Simulation summary

PBE+U run on AgGaVO4 [Imma] finished: cell volume per atom = 12 Å³/atom